| Formula | Symmetry | Method | Remark | Highest zone-center phonon [cm⁻¹] |
|---|---|---|---|---|
| TaPt | Pmma | EAM (force field) | doubtful: it relaxed to a cell whose proportions differ from the given one's by over 8%; without LO-TO splitting | 160 |